Calculated properties

Calculations on vacancy-ordered double perovskite cesium tellurium chloride (gap: HSE06) with the Bethe-Salpeter equation (on r²SCAN's bands, from HSE06's gap) yield a photon energy of the first bright exciton (counted from HSE06's gap) of 2.68 eV. With the Bethe-Salpeter equation (on r²SCAN's bands, from HSE06's gap), we obtain for B4CO4 (I-4) (gap: HSE06) a photon energy of the first bright exciton (counted from HSE06's gap) of 6.85 eV.